First-principles data

Task: estimate the r2SCAN+rVV10 result for monoclinic K2CdSnO4 (#5).
Answer: formation energy from the elements -1.6 eV/atom

Task: estimate the r2SCAN+rVV10 result for orthorhombic Ti5Sb3 (#62) (remark: the magnetic order is undecided).
Answer: largest atom-resolved magnetic moment 0.31 μ_B, saturation magnetisation μ_0M_s 0.00 T and magnitude of the spin polarization at the Fermi level 0.00 %

Q: What does r²SCAN give for monoclinic SrLaMgNbO6 (#7) (spin polarization neglected)?
A: The mass per unit volume is 5.75 g/cm3 and the cohesive energy E_c is 6.42 eV/atom.

Q: What does HSE give for monoclinic Ca5MnO6 (#12)?
A: The calculated minimum direct band gap is 4.40 eV.

Task: estimate the r²SCAN result for a (010)-oriented surface of orthorhombic ScTi4N5 (#71).
Answer: work function φ 2.6 eV

Q: What does r²SCAN give for trigonal Bi15Mg32CrO72 (#143) (remark: the magnetic order is undecided)?
A: The total magnetic moment per atom is 0.0 μ_B/atom.

Q: What does the study of a defect (r2SCAN, against HSE06's band edges) give for an iron interstitial defect in rhombohedral Bi3InO6 (#148)?
A: The defect formation energy for a midgap Fermi level, minimized over the allowed atomic chemical potentials is 1.70 eV and the midgap interstitial formation energy E_form relative to the elemental phase is 0.69 eV.

Task: estimate the r2SCAN+rVV10 result for monoclinic InGa2Te3 (#12).
Answer: formation energy from the elements -0.4 eV/atom

Q: What does r²SCAN give for La4Os6O19 (I23)?
A: The modulus of rigidity is 66 GPa and the E-modulus is 171 GPa.

Q: What does HSE give for cubic Ba8Y3BiSb4O24 (#221)?
A: The calculated band gap with SOC is 3.98 eV.

Task: estimate the r²SCAN result for a sulfur interstitial defect in orthorhombic GdGaO3 (#62) (remark: with the framework broken).
Answer: E_b of one added S atom -5.04 eV

Task: estimate the r2SCAN+rVV10 result for a (111)-oriented surface of cubic Co2AuTe4 (#227) (spin polarization neglected).
Answer: γ_surf 0.9 J m⁻²

Task: estimate the r²SCAN result for WRh3 (P63/mmc).
Answer: formation energy from the elements -0.3 eV/atom

Task: estimate the DFT-LDA result for SrMg5Ge2 (Immm).
Answer: bulk modulus 48 GPa

Q: What does r²SCAN give for ScCoSn (Pnma)?
A: The elongation of the Wulff polyhedron is 1.16, the equilibrium morphology flatness is 1.12, the surface area fraction of the dominant form on the equilibrium crystal shape is 37 %, the area-weighted mean surface energy from the Wulff construction is 1.323 J m⁻², the formation energy of a 5 nm nanoparticle is -0.254 eV/atom and the equilibrium morphology sphericity is 0.93.

Q: What does r2SCANh give for La7Cu16ZrO32 (P1)?
A: The calculated bandgap energy is 1.1 eV.

Task: estimate the r²SCAN result for NiHf2N2 (P-3m1).
Answer: formation energy from the elements -1.0 eV/atom

Task: estimate the RPBE result for a (01-18)-oriented surface of rhombohedral YZr3N4 (#166).
Answer: ΔE_ads of undissociated N2 at the RPBE level -0.19 eV

Q: What does r2SCAN+rVV10 give for hexagonal ZrO (#189)?
A: The mass per unit volume is 6.97 g/cm3, the decomposition energy (negative if stable) is -55 meV per atom, the cohesive energy E_c is 7.39 eV/atom and the Fermi-level density of states is 0.02 per eV per atom.

Task: estimate the r²SCAN result for a (103)-oriented surface of orthorhombic ZrNiIr (#74) (spin polarization neglected).
Answer: γ_surf 2.3 J m⁻²

Task: estimate the r²SCAN result for orthorhombic YNi2In (#51).
Answer: total magnetic moment per atom 0.0 μ_B/atom

Task: estimate the TASK result for monoclinic Cu2Al2Se3S (#5).
Answer: calculated difference between the minimum direct gap and the fundamental gap with the TASK functional 0.00 eV

Task: estimate the DD-RSH-CAM with spin-orbit coupling result for monoclinic As2TeSe2 (#12).
Answer: calculated bandgap energy 1.0 eV
When As2TeSe2 (amorphous) is measured, the optical gap is 1.0 eV (298 K, photon energy where absorption coefficient is about 8 cm-1, optical transmission).

Q: What does r²SCAN give for tetragonal MnPt4 (#87)?
A: The modulus of rigidity is 73 GPa and the E-modulus is 199 GPa.